MACE-MPA-0 (machine-learned potential) predicts that the (010) surface of WIrO4 [Cmmm, No. 65] (9.9 Å film) has a surface energy σ of 0.8 J/m^2.
MS2 gives the (001) surface of rock salt aluminum arsenide [Fm-3m, No. 225] (13.1 Å film) (remark: doubtful: it includes the strain energy of another functional's geometry) a surface energy σ of 0.5 J/m^2.
MACE-MPA-0 (machine-learned potential) gives the (100) surface of TaTiSi2 [Cmmm, No. 65] (10.5 Å film) a surface energy σ of 2.0 J/m^2.
GGA-PBEsol predicts that the (010) surface of M'-yttrium tantalate (5.4 Å film) has a surface energy σ of 0.7 J/m^2.
PET-MAD-S 1.6 (machine-learned potential) predicts that the (110) surface of NbRu2Al [P4/mmm, No. 123] (4.4 Å film) has a surface energy σ of 2.5 J/m^2.
MACE-MPA-0 (machine-learned potential) gives the (100) surface of ordered SrHf0.5Ti0.5O3 [I4/m, No. 87] (8.3 Å film) a surface energy σ of 1.1 J/m^2.
MACE-MPA-0 (machine-learned potential) predicts that the (010) surface of CdHg4ZnSe6 [Cm] (19.2 Å film) has a surface energy σ of 0.1 J/m^2.
optB88-vdW gives the (11-20) surface of α-lithium gallate (8.7 Å film) (remark: doubtful: it includes the strain energy of another functional's geometry) a surface energy σ of 1.8 J/m^2.
optB88-vdW gives the (001) surface of AuGa [Pnma, No. 62] (12.9 Å film) (remark: doubtful: it includes the strain energy of another functional's geometry) a surface energy σ of 1.0 J/m^2.
PET-MAD-S 1.6+D3(BJ) (machine-learned potential) gives the (010) surface of ordered Zr0.5Hf0.5O2 [P21/m, No. 11] (5.2 Å film) a surface energy σ of 2.1 J/m^2.
SevenNet-l3i5 (machine-learned potential) gives the (110) surface of monoclinic indium germanate (16.0 Å film) a surface energy σ of 0.8 J/m^2.
GGA-PBEsol gives the (100) surface of Ag2CuSn [Pmn21, No. 31] (9.2 Å film) a surface energy σ of 0.8 J/m^2.
GGA-PBEsol gives the (11-20) surface of ordered Mg0.5Zn0.5O [P3m1, No. 156] (4.9 Å film) a surface energy σ of 1.3 J/m^2.
In the lab, Be (hcp, P63/mmc) shows a mean surface energy of 1 J/m². r²SCAN gives the (11-20) surface of Be (beryllium) [P63/mmc, No. 194] (3.4 Å film) (remark: doubtful: it includes the strain energy of another functional's geometry) a surface energy σ of 2.2 J/m^2.
As measured, Al2O3 (phase not stated) has a mean surface energy of 0.905 J/m² (face). rigid-ion Morse (force field) predicts that the (001) surface of theta-alumina (11.0 Å film) has a surface energy σ of 2.4 J/m^2.
PW91 predicts that the (100) surface of In2GaPAs2 [Imm2] (6.3 Å film) (remark: doubtful: it includes the strain energy of another functional's geometry) has a surface energy σ of 0.5 J/m^2.